Simulation summary

crystal & symmetry & theory & remark & result \\
\hline
BiGe$_{2}$Te$_{4}$ & C2/m & r2SCAN+rVV10 & - & formation energy 0.0 eV per atom \\
CsIr$_{2}$In$_{9}$ & P6/mmm & r2SCAN+rVV10 & - & formation energy -0.3 eV per atom \\
MnPd4Al3 & R-3m & r2SCAN meta-GGA & - & density 8.10 g/cm³; energy above competing phases 19 meV/atom; cohesive energy 4.61 eV/atom; states at Fermi level 0.32 per eV per atom \\
HfZr$_{7}$(010) surface & Immm & r2SCAN meta-GGA & on the Zr side of (010), with the saddle 0.84 eV below the gas & barrier to splitting gaseous H2O in r2SCAN 0.00 eV \\
SnVO$_{4}$ & I4$_{1}$md & r2SCAN+U & - & largest atomic moment 0.84 μB; magnetisation 0.00 T; lead of parallel spins over the best other order -1 meV per magnetic atom \\
Sr$_{2}$NbMoO$_{6}$(111) surface & C2/m & r2SCAN+rVV10 & - & surface energy 1.6 J/m² \\
Mg$_{2}$CdS$_{3}$ & Fdd2 & an optimally tuned hybrid (PBE-based) & - & tuned share of exact exchange at short range 34.9 %; spread of the Wannier function that it's tuned on 2.40 Å² \\
V$_{2}$Ru & I4/mmm & r2SCAN+rVV10 & 47% if the elements aren't told apart & share of the equilibrium shape on its main form of face 33 % \\
Hf$_{2}$S (dihafnium sulfide) & P6$_{3}$/mmc & r2SCAN meta-GGA & - & bulk modulus 140 GPa \\
MnBe2Si & R3m & GGA-PBEsol & the magnetic order is undecided & net magnetic moment 0.3 μB per atom \\
NiBe$_{2}$ & Fddd & r2SCAN meta-GGA & - & volume 8 Å³ per atom \\
A15 Nb3Sn & Pm-3n & r2SCAN, harmonic & - & lowest optical phonon at Γ (negative if imaginary) by r2SCAN 84 cm⁻¹; highest phonon at Γ without the LO shift by r2SCAN 203 cm⁻¹; lowest phonon among the waves that double the cell (negative if imaginary) by r2SCAN 33 cm⁻¹; most imaginary phonon (negative, or 0 if there is none) by r2SCAN 0 cm⁻¹; top of the phonon spectrum by r2SCAN 205 cm⁻¹; mean phonon frequency by r2SCAN 142 cm⁻¹ \\